When magnesite (MgCO3) (R-3c) is calculated with GW (G₀W₀@r2SCAN), the calculated band gap is 9.16 eV. We ran HSE on orthorhombic Na2Mo2O7 (Cmce) and found that its calculated band gap is 4.58 eV. When KBa3BiTe2 (Cc) is calculated with r²SCAN, the calculated band gap is 1.69 eV. We ran HSE on trigonal SrLuMgGa2Se6F (P312) and found that its calculated band gap is 2.75 eV. When tetragonal Cs2Li5SbTe2 (I4/mmm) is calculated with HSE06+D3, the calculated band gap is 1.94 eV. We ran r²SCAN on tetragonal Th2Ni2Bi (P4/mbm) and found that its calculated band gap is 0.00 eV. When tetragonal Na2Ca3(BN2)2(CN2) (P4_2/nnm) is calculated with r2SCAN0, the calculated band gap is 4.19 eV. When tetragonal ordered Zr0.0625Ti0.9375O2 (I-4m2) is calculated with HSE, the calculated band gap is 3.67 eV. We ran GW (G₀W₀@r2SCAN) on Ag2Al6AsP3S4 (Pm) (start: r²SCAN) and found that its calculated band gap is 3.28 eV. We ran GGA-PBEsol on monoclinic Ni2Cu49Ge6 (Cm) and found that its calculated band gap is 0.00 eV. When orthorhombic Mg5FeSiO8 (Immm) is calculated with HSE, the calculated band gap is 3.63 eV. We ran r2SCAN+U on triclinic Gd7Cu16ZnO32 (P1) and found that its calculated band gap is 0.40 eV. We ran r2SCANh on Nb6I13F (Aea2) and found that its calculated band gap is 1.11 eV. When triclinic K15N16O16ClF32 (P1) is calculated with DD-r2SCANH, the calculated band gap is 7.25 eV. We ran DD-r2SCANH with spin-orbit coupling on Li3Zn2Be2Al3S10 (P1) and found that its calculated band gap is 5.57 eV. We ran G0W0 with spin-orbit coupling on hexagonal SnS (P6_3mc) and found that its calculated band gap is 0.68 eV. Experiment gives SnS (orthorhombic, distorted NaCl) a band gap of 1.09 eV (300 K, direct). We ran HSE on trigonal Nd28C2O41 (P-3) (remark: 4f levels left out) and found that its calculated band gap is 5.07 eV. When orthorhombic Hf3Ir2CuInSb2 (Imm2) is calculated with HSE, the calculated band gap is 0.98 eV. When tetragonal AgZn2AlTe4 (I-42m) is calculated with r²SCAN, the calculated band gap is 1.58 eV. When monoclinic Rb2Ga2Se3 (C2/m) is calculated with HSE, the calculated band gap is 2.01 eV. We ran HSE on monoclinic CrV5F24 (P2) and found that its calculated band gap is 2.68 eV. When hexagonal BaTm2O4 (P-6) is calculated with r²SCAN (remark: 4f levels left out), the calculated band gap is 3.07 eV. When tetragonal NaSiBO4 (I-4) is calculated with HSE, the calculated band gap is 7.84 eV. When trigonal La3Al2Se7 (P3) is calculated with r2SCAN+rVV10, the calculated band gap is 1.55 eV. When LiAgBeGeS4 (Pc) is calculated with HSE, the calculated band gap is 3.17 eV. When orthorhombic SbB3N3Br3 (Pmn2_1) is calculated with r2SCAN+rVV10, the calculated band gap is 2.49 eV. When SiTe2 (P-3m1) is calculated with vdW-DF-cx, the calculated band gap is 0.00 eV. We ran r2SCAN+rVV10 on tetragonal Ba2Ac3O2N2H (I4/mmm) and found that its calculated band gap is 0.00 eV. When tetragonal BaSrHf2O6 (P4/mmm) is calculated with r²SCAN, the calculated band gap is 4.27 eV. We ran r2SCANh on hexagonal Ge2MoN4 (P6_3/mmc) and found that its calculated band gap is 1.32 eV. When rhombohedral Mn2Fe5O2N6 (R3m) is calculated with r²SCAN, the calculated band gap is 0.00 eV. We ran HSE on cubic K8SiTe3F6 (Pm-3m) and found that its calculated band gap is 3.19 eV.